DFT results

crystal, system, functional, remark, ⁶⁷Zn C_Q [MHz], quadrupolar asymmetry parameter ηQ
amorphous InGaZnO4 of low density (4.75 g/cm³), "Zn atom (bonded to 4 O; to 3 O without the defect; 2.45 Å from the defect) at interstitial H (charge -1; as a hydroxyl; nearest metals Zn at 2.4 Å, In at 2.7 Å, Ga at 3.0 Å, Zn at 3.4 Å and Zn at 4.0 Å)", r²SCAN, "such values missed their lab check; a learned potential made the glass; metals trap two of the electrons, and in HSE06 such forms are almost never as stable as charge +1; includes a lasting rearrangement of the glass", 45.8, 0.32